[HSE06-D3(BJ)//r²SCAN+rVV10] amorphous SiO2 with 4.1 OH per 100 Å² of surface, bis(ethylcyclopentadienyl)ruthenium adsorbed on a full inhibitor layer of butyl(dimethylamino)dimethylsilane (bound by SiMe2(nBu)(NMe2) + H* → SiC6H15* + C2H7N; 2.1 per nm²), 1.45 nm² surface unit cell (remark: not checked against measurements; one patch of a glass that a learned potential made; the slab has a lower form): molecular ΔE_ads (negative for binding) = -0.78 eV